In3GaAs3Sb (#160), Ge_Ga center, 1 in 4
functional: r2SCAN
remark: doubtful
substitution energy: 1.2 eV